Compound & Space group & Case & Functional & Remark & Voronoi atomic spin population ρ [electrons] \\
\hline
HfO$_{2}$ & Pca2$_{1}$ & F$_\text{O}$–H$_\text{i}$ center, charge -1, spin 1/2, on the O site with 3 Hf at a mean 2.10 Å, about C1 symmetry, nucleus: Hf with 1 H at 1.98 Å, 6 O at 2.07 to 2.58 Å and 1 F at 2.54 Å, with the most spin & r²SCAN on HSE06 geometries & this charge is never the stable one; the electron may be partly the host's own & 0.262 \\